Simulation summary

At the PET-OMat-S (machine-learned potential) level, strontium nickelate (SrNiO3) (space group R-3m, rhombohedral) shows a cell volume per atom of 11.9 Å3/atom.
According to r2SCAN+SOC, a neutral vacancy on the Nb sublattice (V_Nb) (site 3 of 5) in Nb8As3P5 (space group Cmm2, orthorhombic) (32-atom cell, from the pure elements) (remark: doubtful: it includes the strain energy of another functional's geometry) has an E_f of 4.74 eV.
At the MS0 level, a slab model of the (100) surface of La2ScGe2 (about 8 Å thick (on the ordered crystal's own axes), with Lu for the outermost La) shows a D(E) averaged from about 0.2 eV below to about 0.2 eV above EF of 0.832 states/eV per atom.
According to DFT-PBEsol, MnFeAl2 (space group I-4m2, tetragonal) has a formation energy of -0.21 eV atom⁻¹.
According to DFT-PBEsol, FePtNi2 (space group I4/mmm, tetragonal) has a net spin moment of 1.14 μB per atom.
According to DFT (LDA), MgCu6O8 (space group Fm-3m, cubic) has a D(E) averaged from about 0.4 eV below to about 0.4 eV above EF of 0.441 states/eV per atom.
According to DFT (LDA), the (11-20) surface plane of LaTlSeTe (space group R3m, rhombohedral) (4.5 Å film) has an E_vac − E_CBM of 3.16 eV.
At the DFT-HSE06 level, ZrTiNi2Ge4 (space group P4mm, tetragonal) shows a D(E) averaged from about 0.4 eV below to about 0.4 eV above EF of 0.458 states/eV per atom.
According to DFT-PBEsol, InGa5Bi6 (space group C2/m, monoclinic) has a formation energy of 0.07 eV atom⁻¹.
At the MACE-MPA-0 (machine-learned potential) level, the (110) surface of Ti3IrCo2 (space group P4/mmm) (8.3 Å film) shows a specific surface energy of 1.72 J/m2.
At the DFT-HSE06 level, a Ra-on-Cs substitution (Ra_Cs) in cubic cesium potassium antimonide (1 in 8) (remark: doubtful) shows an energy of substitution of 0.77 eV.
At the DFT (LDA) level, a neutral As antisite on the Sb site (As_Sb) (site 2 of 3) in Al5As2Sb3 (space group R3m, rhombohedral) (40-atom cell, from the pure elements) (remark: doubtful: it includes the strain energy of another functional's geometry) shows an E_f of -0.43 eV.
At the HISS level, a slab model of the (001) surface of Nb2Cu (about 9 Å thick, with Zr for the outermost Nb) shows a theoretical band gap of 0.00 eV.
According to MACE-MPA-0 (machine-learned potential), a Ni-on-Cu substitution (Ni_Cu) in Y2Rh3Cu (space group R-3m, rhombohedral) (1 in 4) has an energy of substitution of -0.30 eV.
At the DFT-PBEsol level, Zr6IrSb2 (space group P-62m, hexagonal) shows a C33 of 190.5 GPa, a C44 of 80.83 GPa and a Poisson's ratio from the Hill-averaged bulk and shear moduli of 0.282.
At the DFT-PBEsol level, a neutral Y antisite on the Ag site (Y_Ag) in BaYAgSSe2 (space group Cmcm, orthorhombic) (36-atom cell) (remark: doubtful: the moment doesn't fit the electron count, so bands are partly filled on this k-mesh) shows a net μ_spin per cell of 1.25 Bohr magnetons and a maximum atom-resolved spin moment of 0.175 Bohr magnetons.